| formula | symmetry | theory | remark | calculated energy gap [eV] |
|---|---|---|---|---|
| Zn$_2$Ag$_{13}$ | C2/m | r2SCAN meta-GGA | - | 0.00 |
| Fe6CoGe | R-3m | r²SCAN+rVV10 | - | 0.00 |
| Si7C | P-43m | r2SCAN meta-GGA | - | 0.00 |
| Pb$_2$K$_2$Ge$_2$O$_7$ | P-3 | G0W0 with spin-orbit coupling | - | 4.94 |
| NdSmTe3 | Pnma | HSE06 hybrid DFT | 4f levels left out | 0.41 |
| Cu$_4$Er$_3$Si$_4$ | Immm | r2SCAN meta-GGA | 4f levels left out | 0.00 |
| WNb$_2$Ba$_4$O$_{12}$ | R-3m | DD-RSH-CAM with spin-orbit coupling | - | 5.04 |
| Al$_7$Ga$_{24}$InN$_{32}$ | P1 | r²SCANh | - | 3.50 |